Simulation summary

With r2SCAN+rVV10, we obtain for a surface N atom (bonded to 3 Ga, and to Al of the adsorbate; 0.1 Å above the adsorbate-free surface's top heavy atom) beside intact adsorbed AlMe2(OiPr) on bare GaN(10-10) surface (surface coverage 1.01 nm⁻²) (remark: at best metastable, as a reacted form is lower) a shortest N–Ga bond of 1.86 Å, a largest bonded N–Ga distance of 1.97 Å and a bond length between surface N and adsorbate Al of 1.93 Å.